Computed values

compound  symmetry  system  theory  remark  result
SiC  P63mc  slip by 1/3[-1100] on (0001), 4H polytype, in the glide set, with 2×10²⁰ free electrons per cm³  PBEsol on r²SCAN geometries  not checked against measurements  unstable SFE with out-of-plane relaxation only 2985 mJ/m²; generalised stacking fault energy at complete slip, with relaxation restricted to the normal direction 1.6 mJ/m²
the gas-phase reaction cyclo[CH2CH2CH2CH2CH2CH2CHCH] → cyclo[CH2CH2CH2CH2CHCHCHCH] + H2  -  -  CCSD(T)//PBE0-D3(BJ)  not checked against measurements  ΔH_r(T = 298 K) 88.7 kJ/mol
gas-phase reaction ZrCl3(NHEt) → ZrCl3 + NHEt  -  -  ωB97M-V//PBE0-D3(BJ)  not checked against measurements  bond dissociation energy at 298 K (as an enthalpy) 392.6 kJ/mol; ΔG_r at 298 K and 1 bar 343 kJ/mol; ΔG_r at 500 K and 1 bar 307 kJ/mol; ΔG_r at 700 K and 1 bar 272 kJ/mol
gaseous Mo(CO)2(PF3)⁺  -  doublet, cation of: dicarbonyl(trifluorophosphine)molybdenum  r²SCAN-D4//ωB97X-D3(BJ)  -  E_elec(S = 3/2) − E_elec(S = 1/2) 0.45 eV